Calculated properties

DFT (LDA) gives rock salt HgSe (space group Fm-3m, no. 225) (pressure: 6 GPa) a mean density of states in a window of roughly ±0.2 eV centred on E_F of 0.495 states/eV per atom and an average Fermi velocity of 7.421 10⁵ m/s. SOGGA gives Ca5Au4Mg (space group P4/mmm, no. 123) a mean density of states in a window of roughly ±0.2 eV centred on E_F of 0.650 states/eV per atom. WC predicts that CsRb2RhO4 (space group I-4m2, no. 119) has a mean density of states in a window of roughly ±0.2 eV centred on E_F of 0.561 states/eV per atom, a spin polarisation near the Fermi level of 99.16 % and a maximum local spin moment of 0.895 μB. HSE12s+SOC gives SrPt2AlGe (space group P4/nmm, no. 129) (in the unit cell of SrPt2SnGe) a mean density of states in a window of roughly ±0.2 eV centred on E_F of 0.472 states/eV per atom. rVV10 predicts that ZrTaSe2Te2 (space group P-3m1) (at 1.5 GPa) has a mean density of states in a window of roughly ±0.2 eV centred on E_F of 0.507 states/eV per atom. HSEsol predicts that Pd2AlPb3 (space group Fmm2, no. 42) (in the unit cell of Pd2InPb3) has a mean density of states in a window of roughly ±0.2 eV centred on E_F of 0.343 states/eV per atom. DFT (LDA) gives hexagonal Ni3N a mean density of states in a window of roughly ±0.2 eV centred on E_F of 0.606 states/eV per atom. DFT-r2SCAN gives In2Se (space group C2/m, no. 12) a mean density of states in a window of roughly ±0.2 eV centred on E_F of 0.209 states/eV per atom.